Computed values

Ta10SiGe (space group C2/m, no. 12) / PBEsol / E_f: -0.13 eV/atom
GeSe2 (space group Pa-3, no. 205) / MACE-MPA-0 (machine-learned potential) / lowest zone-center optical phonon frequency (negative if imaginary): 14.20 cm^-1
MnCu4In (space group F-43m, no. 216), +3% strain applied along the [110] axis / PBEsol (remark: without LO-TO splitting) / highest Γ-point phonon frequency: 340 cm^-1
Ti4TaRh3 (space group P4/mmm) / SG4 / mean atomic volume: 15.1 Å3/atom
InGaS2Se (space group Cm) / DD-RSH-CAM / computed VBM–CBM gap: 1.78 eV
Ti3TaIn2 (space group P-3m1) / PET-MAD-S 1.6 (machine-learned potential) / modulus of rigidity (Hill average): 58.15 GPa / Hill Young's modulus E_H: 150.1 GPa / second-order elastic constant C11: 202.4 GPa / second-order elastic constant C12: 94.21 GPa / second-order elastic constant C13: 63.43 GPa / second-order elastic constant C33: 225.8 GPa
PdB2O4 (space group C2/c, no. 15) / vdW-DF2 / E_f: -1.88 eV/atom
Ga3AlAsN3 (space group Pm) / MACE-MPA-0 (machine-learned potential) (remark: without LO-TO splitting) / highest Γ-point phonon frequency: 563 cm^-1
HgBi2 (space group P-3m1) / r²SCAN+rVV10 / mean atomic volume: 32.0 Å3/atom
GaAl5SbAs5 (space group P3m1, no. 156) / SevenNet-0 (machine-learned potential) / lowest zone-center optical phonon frequency (negative if imaginary): 35.18 cm^-1
Na3Li3H4At2 (space group C222, no. 21) / PBEsol / incompressibility: 23 GPa
AuInSn (space group P42/mmc, no. 131) / r2SCAN / room-temperature resistivity: 13.5 μΩ·cm
NiCu5 (space group P2/m, no. 10) / r²SCAN+rVV10 / E_f: 0.01 eV/atom
SnGeSi4 (space group P3m1, no. 156) / PET-OMAD-S (machine-learned potential) / second-order elastic constant C44: 32.75 GPa / ν_H: 0.273 / empirical-model Hv: 5.840 GPa / longitudinal wave speed c_L in a polycrystal: 5.771 km/s / polycrystalline transverse sound velocity: 3.223 km/s / elastic Debye temperature θ_D: 378.0 K
LiZrSe2 (space group P-3m1, no. 164), [0001] axis strained by +1.5%, remaining dimensions unchanged / HSE06 / lowest zone-center optical phonon frequency (negative if imaginary): 143.3 cm^-1
Y4InGa3Se2 (space group Pm, no. 6) / PET-OMAD-S (machine-learned potential) / E_f: -1.15 eV/atom
Cd2Cl3Br (space group Pmm2, no. 25) / rVV10 / mean atomic volume: 26.9 Å3/atom
CsLiCdO2 (space group C2/m, no. 12) / r²SCAN+D3(BJ)-ATM / mean electronic dielectric constant ε_∞: 3.766 / polarization-averaged long-wavelength refractive index: 1.941
Ta10VMo (space group C2/m, no. 12) / PBEsol / incompressibility: 212 GPa
In2GaBSbP3 (space group Pmm2, no. 25) / HSE06 / mean atomic volume: 22.2 Å3/atom
Zn3Pb3Se5Te (space group P3m1, no. 156) / PET-OMAD-S (machine-learned potential) / E_f: -0.40 eV/atom
CuBiS2 (space group I-42d, no. 122) / PBEsol (remark: without LO-TO splitting) / highest Γ-point phonon frequency: 286 cm^-1
MnCu2Ga (space group Fm-3m, no. 225) / r2SCAN / total magnetic moment per atom: 0.98 μB per atom
Cd2HgCu2S5 (space group R3m, no. 160) / optB86b-vdW / electronic density of states near the Fermi level (within about 0.2 eV): 0.548 states/eV per atom